Simulation summary

[GGA-PBEsol] amorphous SiO2 surface with 4.1 OH groups per nm², band of the Si-O stretch of OH bonded to Si (the lower in wavenumber of 2 such; one mode per cell) at the reacting site before the step O-H* + O-Ru(EtCp)* → (O)2Ru* + EtCpH (earlier: Ru(EtCp)(dmpd) binds at O-H and loses dmpd as Hdmpd; dmpd = 2,4-dimethylpentadienyl), simulation cell of 1.5 nm² (remark: one small patch, and a learned potential made the glass): mean length of the stretching bonds = 1.651 Å